PBEsol+DMFT run on FeCr2 (space group Fmmm) finished: max. long-lived d moment (PM state) = 1.254 μ_B, max. d-shell μ_inst = 2.088 μ_B, quasiparticle mass renormalisation = 2.595
PBEsol+DMFT run on CrCoP2 (space group Pmc21), neutral Co on the P site (next to 2 Co, 4 Cr and 2 P), periodic cell with 32 atoms finished: max. long-lived d moment (PM state) = 0.773 μ_B, max. d-shell μ_inst = 2.056 μ_B
PBEsol+DMFT run on AlNiIrZr (space group F-43m), Zn incorporated on the Al sublattice, site fraction 1/8 finished: max. long-lived d moment (PM state) = 0.128 μ_B, max. d-shell μ_inst = 1.018 μ_B
PBEsol+DMFT run on Sn3VS8 (space group R-3m) finished: max. long-lived d moment (PM state) = 0.980 μ_B, max. d-shell μ_inst = 1.879 μ_B
PBEsol+DMFT run on NiPt4Co4 (space group I4/mmm) finished: max. long-lived d moment (PM state) = 1.134 μ_B, max. d-shell μ_inst = 1.745 μ_B
PBEsol+DMFT run on CoFe2 (space group I4/mmm), (1 1 0) surface plane, 7.9-Å-thick slab finished: max. long-lived d moment (PM state) = 2.571 μ_B, max. d-shell μ_inst = 2.780 μ_B
PBEsol+DMFT run on NbV2Ru6Zn3 (space group Immm) finished: max. long-lived d moment (PM state) = 0.118 μ_B, max. d-shell μ_inst = 1.740 μ_B, quasiparticle mass renormalisation = 1.180
PBEsol+DMFT run on PdMn7N2 (space group P4/mmm) finished: max. long-lived d moment (PM state) = 3.335 μ_B, max. d-shell μ_inst = 3.542 μ_B